Crystal; Symmetry; System; Functional; Remark; Result
LiPbBr₃; P2₁/m; zinc dopant on a lithium site, substituted fraction x = 1/6; LDA; doubtful: it includes the strain energy of another functional's geometry; substitution energy 3.5 eV
GdAgGe; P6̄2m; -; r²SCAN; -; "density of states within about 0.4 eV of the Fermi level 0.177 states/eV per atom; spin polarisation near the Fermi level 8.91 %; largest spin moment on one atom 7.092 μB"
Ca₆TiO₈; Fm3̄m; -; PBEsol; -; "mean electronic relative permittivity 3.892; long-wavelength refractive index (mean over directions) 1.973; birefringence (extraordinary less ordinary index) 0.000"
In₆Ga₂Bi; C2/m; (010) surface, d_slab = 9.4 Å; HISS; doubtful: it includes the strain energy of another functional's geometry; surface energy 0.4 J/m2
W₃MoSe₄Te₄; P6̄m2; neutral molybdenum-on-tungsten antisite (next to 3 Se and 3 Te), supercell size: 48 atoms, reference: pure elements; r²SCAN+rVV10; -; formation energy -0.6 eV
KNaSmTaO5; P4/nmm; (100) surface, 5.7 Å film; HSE12; -; calculated band gap 4.6 eV
TaS2H; R3m; -; HSE12; -; calculated smallest direct gap 3.273 eV
Ra₂LaOsO₆; Fm3̄m; (110) surface, d_slab = 12.2 Å; HSEsol; not the ground state; magnetic moment 0.3 μB/atom